{"formula": "amorphous HfO2 with 6.7 OH per nm²", "case": "reaction HfCl4 → HfCl3* + Cl* at a full inhibitor layer of ethanethiol (bound by EtSH + OH* → C2H5S* + H2O; 3.3 per nm²), 1.19 nm² cell", "xc": "optB88-vdW//r²SCAN+rVV10", "remark": "not checked against measurements; one patch of a glass that a learned potential made; the top may be a constrained point on the way into the layer", "apparent barrier (transition state vs. separated reactants) [eV]": -0.27, "E_TS(inhibited) − E_TS(uninhibited), each at its best site [eV]": 1.73}
{"formula": "reaction Ru(chd)* → Ru(cyclo[CH2CHCHCHCHCH])* + H* on Ru(0001)", "case": "chd: 1,3-cyclohexadiene", "xc": "RPBE//rev-vdW-DF2", "remark": "the barrier may be too low, as DFT didn't follow the whole path", "transition-state energy relative to the adsorbed reactant [eV]": 0.59}
{"formula": "a shorted capacitor of polar (Pca21) ZrO2 (111) between Al(111) electrodes", "case": "6 cation planes thick, fcc Al strained to fit the film, abrupt single-domain model, polarization counted from cubic fluorite", "xc": "HSE06 band edges on the r²SCAN+rVV10 line-up", "remark": "this method missed its lab check", "n-type Schottky barrier with polarisation pointing away from the interface [eV]": 1.29, "electron barrier Φ_e at the interface with positive bound polarization charge [eV]": 1.40, "hole Schottky barrier height with polarization pointing away from the interface [eV]": 4.25, "hole Schottky barrier height with polarization pointing toward the interface [eV]": 4.14}
{"formula": "H-terminated Si(111) (one H per surface Si atom)", "case": "reaction Si-H* + AlMe3 → Si-AlMe2* + CH4 (ligand exchange on a hydrogen-ended surface), 1.15 nm² cell", "xc": "r²SCAN+rVV10", "remark": "its k-points omit Γ, so the gap may be too wide", "pre-reaction HOMO level of the slab relative to E_vac [eV]": -5.05, "energy of the slab's lowest unoccupied state relative to the vacuum level before reaction [eV]": -3.62, "E_HOMO (slab, vs. vacuum, after reaction, any gas product removed) [eV]": -4.80}
{"formula": "cubic AlP", "case": "C(i), with the pure elements as reservoirs", "xc": "HSE06", "remark": "a lower state may be missing; not checked against measurements", "formation energy at the VBM for charge state -2 [eV]": 8.46}
{"formula": "organosilicate glass (SiCOH) with CH3/Si = 1/3 (Si30C10O55H30 model)", "case": "reaction Si-O + HCl → Si-Cl + H-O of one molecule with one Si-O bond, at one 1.63 Å bond picked for a low product, with the attacked Si bonded to 3 O and 1 C, and the leaving O to 2 Si at an angle of 151° to the bond", "xc": "r²SCAN+rVV10", "remark": "this method missed its lab check on reaction energies; the glass is a bond-switching model", "ΔG_rxn (25 °C, each gas at 1 bar) [eV]": 0.17, "ΔG_rxn (400 °C, each gas at 1 bar) [eV]": 0.72, "ΔG_rxn (900 °C, each gas at 1 bar) [eV]": 1.41}
{"formula": "an O vacancy in a stack of amorphous HfO2 between TiN(111) electrodes with 5.2 more O per nm²", "case": "7.3 Å from the electrode's outer plane at interface 1, in the amorphous HfO2, at a site bonded to 3 Hf, 8.6×10¹³ per cm²", "xc": "r2SCAN", "remark": "one site in one model; includes a wider rearrangement of the stack; far spins add noise; not checked against measurements", "formation energy at the metal gate Fermi level, chemical potential from O2 molecules [eV]": 5.19, "energy change on transferring O from this site to an interstitial site within the gate metal (negative if favorable) [eV]": 6.29, "ΔE(O at this site + existing V_N in electrode → O on the N site), negative if downhill [eV]": 0.30, "reaction energy for moving this site's oxygen atom to the nearer interface (negative = exothermic) [eV]": -0.55}
{"formula": "AlSb", "sg": "F-43m", "case": "N(Sb)", "xc": "DD-RSH-CAM", "nearest-neighbour N–Al distance, charge state 0 [angstrom]": 2.05, "off-centre displacement of the N atom at charge 0 [angstrom]": 0.00, "nearest-neighbour N–Al distance, charge state -1 [angstrom]": 2.03, "off-centre displacement of the N atom at charge -1 [angstrom]": 0.02, "nearest-neighbour N–Al distance, charge state -2 [angstrom]": 1.99, "off-centre displacement of the N atom at charge -2 [angstrom]": 0.06}
{"formula": "bare Cu(111) slab", "case": "one impact of a neutral 25 eV Ar atom, incident along the normal, aimed at a point 0.1 Å from the middle of the widest gap between the top atoms, on a line that passes 1.36 Å from Cu at the top and 1.47 Å from Cu at the top, slab at 0 K, depths below the host's highest atom, negative above it", "xc": "r²SCAN molecular dynamics", "remark": "one trajectory, not a mean", "depth of the projectile at t = 1.2 fs [angstrom]": -3.72, "depth of the projectile at t = 7.1 fs [angstrom]": -3.07, "depth of the projectile at t = 13 fs [angstrom]": -2.42, "depth of the projectile at t = 19.1 fs [angstrom]": -1.77, "depth of the projectile at t = 25.5 fs [angstrom]": -1.13, "depth of the projectile at t = 30.1 fs [angstrom]": -0.76}
{"formula": "Ga2O3 (amorphous)", "case": "Ga atom (neighbours O at 1.84, 1.84, 1.86 and 1.90 Å; nearest metal Ga at 3.16 Å; 4.13 Å from the defect) at an O vacancy (charge +1; the missing O was bonded to 4 Ga; nearest metals Ga at 1.7 Å, Ga at 2.1 Å, Ga at 2.2 Å, Ga at 2.3 Å and Ga at 3.3 Å)", "xc": "LAK on r²SCAN geometries", "remark": "a learned potential made the glass; this form is never the stable one in HSE06", "spin-up minus spin-down s-electron count in the atomic PAW sphere [electrons]": 0.005, "p contribution to the atom's net spin in its projector augmented-wave (PAW) sphere [electrons]": 0.005, "d-projected spin population within the atomic PAW sphere [electrons]": 0.001}
{"formula": "the reaction CHNH* → CNH* + H* on Si-terminated C49-TiSi2(021) (axes a < c < b)", "xc": "harmonic transition-state theory on rev-vdW-DF2", "remark": "this method missed its lab check on barriers", "log10(k_f/s⁻¹) at 200 °C": 7.4, "log10(k_f/s⁻¹) at 300 °C": 8.4, "log10(k_f/s⁻¹) at 400 °C": 9.0, "log10(k_rev/s⁻¹) at 300 °C, per site at unit coverages": 9.5}
{"formula": "the B20 CoSi(001) / 7 atomic planes of N-terminated rock-salt TaN(111) / B20 CoSi(001) junction", "case": "listed from the bottom up, matched at 5:12:5 surface cells, strained by up to 2.7%, each crystal's close-packed rows turned from the last one's by 7° then 7°", "xc": "LDA + Landauer transport", "remark": "the same calculation in r2SCAN missed its lab check on sharp joins of pure metals; an idealized interface; a layer is distorted or partly rebuilt; may not be converged; sensitive to the cell, as the crystal has few channels; its magnetic state is unsure; a lower structure may exist", "RA_↑ [fΩ m²]": 77.3, "specific resistance, ↓ spin channel only [fΩ m²]": 77.2}
{"formula": "TaC", "sg": "Fm-3m", "case": "(110) cleavage, cut between atomic planes 1.58 Å apart, with Ta and C outermost on both sides", "xc": "r²SCAN+rVV10 on r²SCAN geometries", "remark": "not checked against measurements; may depend on the slab's thickness; r2SCAN probably overstates the clean faces' magnetism", "relaxed cleavage energy (sum over both faces, 1×1 cell) [J m⁻²]": 7.62}
{"formula": "F on O's site in amorphous In-Zn oxide (In:Zn = 1:5)", "case": "charge +1, as a fluoride ion, with F bonded to Zn at 2.05 Å, In at 2.29 Å, In at 2.33 Å", "xc": "r2SCAN", "remark": "a learned potential made the glass", "wavenumber of the highest harmonic normal mode of the defect in a frozen host [cm-1]": 365, "net Bader charge of that fluorine atom [e]": -0.81}
{"formula": "C on Si's site near the interface of SiO2 on the polar faces of 4H-SiC", "case": "0.8 Å into the 4H-SiC from interface 1, the Si face, (0001), of 4H-SiC against SiO2", "xc": "HSE06", "remark": "one site in one model; includes a wider rearrangement of the stack; this method missed its lab check", "+2/0 trap level above the valence band edge of 4H-SiC [eV]": 0.50}
{"formula": "a 6-atom In cluster on bare MgO(100)", "case": "lowest form found, unreacted with the surface", "xc": "PBEsol", "remark": "the same calculation in r2SCAN+rVV10 missed its lab check", "energy per atom to break the cluster up completely into isolated adatoms on the surface [eV]": 1.24, "adatom detachment energy (one atom, final state an isolated adatom) [eV]": 1.71, "E_b/n relative to isolated gas-phase atoms (positive = bound) [eV]": 2.00, "E_4 + E_2 − E_N (adsorbed clusters, N the total number of atoms) [eV]": 1.29, "E_3 + E_3 − E_N (adsorbed clusters, N the total number of atoms) [eV]": 2.31}